Calculated properties

With hybrid DFT (HSE06), we obtain for HgPb5Se6 (C2/m, #12) ((001)-plane biaxial strain: +0.75%) a lattice constant a of 7.548 Å, a lattice constant b of 12.96 Å, a lattice constant c of 7.488 Å, a density of 8.261 g/cm³, a mean distance to the nearest neighbour of 2.959 Å and a shortest distance from Pb to its first shell of neighbours of 2.986 Å.

With hybrid DFT (HSE06), we obtain for AsK3P2 (C2/c, #15) (+1.6% strain applied along the [100] axis) a computed band gap of 1.3 eV.

Calculations on NbNi5 (F-43m, #216) (external pressure of 6 GPa) with DFT-PBEsol yield a volume of 11 Å³ per atom.

Calculations on Cd3SnHgSe5 (R3m) with DFT-PBEsol yield a volume of 23 Å³ per atom.

Calculations on NiIn4 (Im-3m) with HSEsol yield a computed band gap of 0.0 eV.

Calculations on SrGaSiH (P3m1) (-2.4% biaxial strain in the (10-10) plane) with MS2 yield a mean electron mass of 0.29 electron masses.

With PBE0, we obtain for CuO4Re (I4_1cd, #110) a computed band gap of 3.7 eV.

With DFT-PBEsol, we obtain for GeRu (P6/mmm, #191) an elastic constant C33 of 311.3 GPa, an elastic constant C44 of 86.65 GPa and a Poisson's ratio (Hill average) of 0.412.

Calculations on AgMnPd4 (P-1, #2) with DFT-PBEsol yield a volume of 15 Å³ per atom.

With DFT-PBEsol, we obtain for Co3Cu (P-6m2, #187) ((0001)-plane biaxial strain: -1.6%) a lattice constant a of 2.422 Å, a lattice constant c of 8.162 Å, a density of 9.627 g/cm³, a mean distance to the nearest neighbour of 2.419 Å, a shortest distance from Cu to its first shell of neighbours of 2.422 Å and a longest distance from Cu to its first shell of neighbours of 2.530 Å.

Calculations on GeRhF6 (R-3) with DFT-PBEsol yield a volume of 12 Å³ per atom.

Calculations on Lu3Ru2Zn4 (C2/m, #12) with hybrid DFT (HSE06) yield an energy of formation of -0.4 eV per atom.

With PET-OMat-S+D3(BJ) (machine-learned potential), we obtain for HfPtSe8Zr2 (P1, #1) an energy of formation of -1.0 eV per atom.

With MACE-MPA-0 (machine-learned potential), we obtain for ordered AlP0.4Sb0.6 (Imm2, #44) a lowest optical phonon at the zone centre (negative if imaginary) of 57.71 cm⁻¹.

With DFT (r2SCAN), we obtain for Co2NiIn3 (P4/mmm) (remark: doubtful) an energy of formation of 0.1 eV per atom.

Calculations on Au5Mn (Pmmn, #59) ((100)-plane biaxial strain: +2.4%) with DFT (LDA) yield a net moment of 0.7 μB per atom.

Calculations on HfZrSe2Te2 (P-3m1) (on the lattice of HfTiSe2Te2) with r2SCAN+D3(BJ) (remark: doubtful) yield a density of states within about 0.2 eV of the Fermi level of 0.233 states/eV per atom.

With MS-PBEl, we obtain for As4Zr3 (I-43d, #220) (-2.4% strain applied along the [001] axis) a density of states within about 0.4 eV of the Fermi level of 0.250 states/eV per atom.

With DFT (r2SCAN), we obtain for GaNi2Pt (I-4m2, #119) an energy of formation of -0.4 eV per atom.

Calculations on Co6PdCu (Pmm2) with PET-OMat-S (machine-learned potential) (remark: without LO-TO splitting) yield a top optical phonon of 294 cm⁻¹.

Calculations on CaSe3TeZn3 (R3m, #160) with PET-OMAD-S (machine-learned potential) yield a volume of 26 Å³ per atom.

With SevenNet-l3i5 (machine-learned potential), we obtain for Cr2Hf4IrRh (P4/mmm, #123) a shear modulus (Hill average) of 24.34 GPa, a Young's modulus (Hill average) of 69.54 GPa, an elastic constant C11 of 201.5 GPa, an elastic constant C12 of 150.7 GPa, an elastic constant C13 of 136.1 GPa and an elastic constant C33 of 209.3 GPa.

With DFT-PBEsol, we obtain for Cu7Ag (P-6m2) (+1.5% biaxial strain in the (10-10) plane, other dimensions held) a computed band gap of 0.0 eV.

Calculations on Bi2O6Pb (P-31m, #162) (at the lattice parameters of CaBi2O6) with MACE-MPA-0 (machine-learned potential) yield a shear modulus (Hill average) of 34.91 GPa, a Young's modulus (Hill average) of 95.14 GPa, an elastic constant C11 of 233.4 GPa, an elastic constant C12 of 155.3 GPa, an elastic constant C13 of 95.44 GPa and an elastic constant C33 of 91.81 GPa.

With DFT (r2SCAN), we obtain for ordered BaIn2.5Al1.5 (P-4m2, #115) (remark: doubtful) a density of states within about 0.2 eV of the Fermi level of 0.268 states/eV per atom.

Calculations on F6LiNiRb2 (Fm-3m, #225) (AFM, alternating (001) planes) with DFT (r2SCAN) (remark: doubtful: the cells may differ in a second way, such as a distortion that only some of them made, so their differences needn't come from the stated change) yield a computed band gap of 0.5 eV.

With MVS, we obtain for 1T-NbS2 (P-3m1, #164) a density of states within about 0.2 eV of the Fermi level of 0.600 states/eV per atom and a mean Fermi velocity of 4.519 10⁵ m/s.

With PET-OMat-S (machine-learned potential), we obtain for CoLaSi2 (Cmcm, #63) a volume of 18 Å³ per atom.

With hybrid DFT (HSE06), we obtain for Hg6Mg2Sr (Immm, #71) ((001)-plane biaxial strain: +1.2%) a density of states within about 0.2 eV of the Fermi level of 0.307 states/eV per atom, an energy relative to the unstrained cell of 1.257 meV/atom and a mean in-plane stress, positive in tension of 0.676 GPa.

With hybrid DFT (HSE06), we obtain for ordered PbSnS0.5Te1.25Se0.25 (P2/m, #10) a computed smallest direct gap of 0.359 eV.

Calculations on AlBiGaN (Pmn2_1, #31) ((010)-plane biaxial strain: +3.6%) with r2SCAN+D3(BJ) yield a density of states within about 0.2 eV of the Fermi level of 0.299 states/eV per atom and a mean in-plane stress, positive in tension of 5.220 GPa.

Calculations on HfO6PtSr2 (C2/m, #12) with MACE-MPA-0 (machine-learned potential) yield a volume of 13 Å³ per atom.